Computed values

Task: estimate the r2SCAN meta-GGA result for PdZrSi [Pnma, #62].
Answer: C<sub>11</sub> 274 GPa, C<sub>12</sub> 125 GPa, C<sub>13</sub> 101 GPa, C<sub>22</sub> 265 GPa, C<sub>23</sub> 122 GPa and C<sub>33</sub> 315 GPa

Task: estimate the r2SCAN+rVV10 result for ThCaRb<sub>2</sub>Se<sub>4</sub> [P2/m, #10].
Answer: average electron effective mass 0.79 m₀

Task: estimate the r2SCAN meta-GGA result for ScRh4B4 [P42/nmc].
Answer: cell volume per atom 11.2 Å³/atom

Task: estimate the r2SCAN meta-GGA result for Sn<sub>2</sub>NiMg<sub>8</sub> [Immm, #71].
Answer: rigidity modulus 23.2 GPa, tensile modulus 60.0 GPa, lateral contraction ratio ν 0.30, ρ 3.51 g/cm^3, inverse volume compressibility 48.6 GPa and universal elastic anisotropy (A<sub>U</sub>) 0.38

Q: What does r2SCAN+rVV10 give for La<sub>2</sub>Ba<sub>9</sub>S<sub>12</sub> [C2/m, #12]?
A: The C<sub>11</sub> is 75.2 GPa, the C<sub>12</sub> is 27.3 GPa, the C<sub>13</sub> is 33.5 GPa, the C<sub>22</sub> is 75.2 GPa, the C<sub>23</sub> is 33.5 GPa and the C<sub>33</sub> is 72.2 GPa.

Task: estimate the r2SCAN+rVV10 result for Cs2SrInSb2 [Ibam].
Answer: unscreened Drude plasma energy 1.79 eV, unscreened plasma energy (minimum over polarisation directions) 0.60 eV, lowest bulk plasmon energy 0.75 eV, interband absorption edge 0.87 eV, width of the transparent region above the plasmon frequency 0.12 eV and total solar absorptance of an opaque surface 68 %

Task: estimate the r2SCAN meta-GGA result for Sn<sub>5</sub>Ga<sub>3</sub> [P4/mmm, #123].
Answer: ρ 6.93 g/cm^3

Task: estimate the r2SCAN+rVV10 result for anti-La2O3-type Mg<sub>3</sub>Sb<sub>2</sub>.
Answer: antimony electric field gradient (V<sub>zz</sub>) 3.16 ×10²¹ V/m², (V<sub>xx</sub> − V<sub>yy</sub>)/V<sub>zz</sub> at the Sb site 0.00, Sb quadrupolar coupling magnitude 41.5 MHz and max. NQR freq. (Sb) 12.4 MHz

Task: estimate the r2SCAN meta-GGA result for Ga<sub>2</sub>Zr<sub>5</sub>Si<sub>2</sub> [Cmce, #64] (remark: elastically unstable).
Answer: C<sub>44</sub> 63.2 GPa, C<sub>55</sub> 57.6 GPa and C<sub>66</sub> -65.5 GPa

Q: What does r2SCAN meta-GGA give for Fe<sub>4</sub>La<sub>3</sub>Si<sub>4</sub> [I-43m, #217]?
A: The calculated energy band gap is 0.00 eV.

Task: estimate the r2SCAN+SOC result for GaZn<sub>2</sub>NaSe<sub>4</sub> [I-42m, #121].
Answer: split-off energy Δ<sub>so</sub> 0.37 eV, spin-splitting energy ΔE (VB) 0.00 meV, coefficient α of the SOC-induced valence-band spin splitting 0.15 eV Å and conduction-band spin splitting 0.00 meV

Task: estimate the r2SCAN meta-GGA result for Ga<sub>2</sub>Ir<sub>2</sub>Ba<sub>2</sub>B [C2/m, #12].
Answer: Drude plasma energy ħΩ_p 2.88 eV, rms Fermi velocity ⟨v_F²⟩^(1/2) 3.70 ×10⁵ m/s, resistivity–mean free path product (ρλ) 24.1 ×10⁻¹⁶ Ω m², smallest intraband plasma frequency 2.63 eV, maximum plasma energy ħω_p 3.08 eV and resistivity × MFP along the best axis 21.9 ×10⁻¹⁶ Ω m²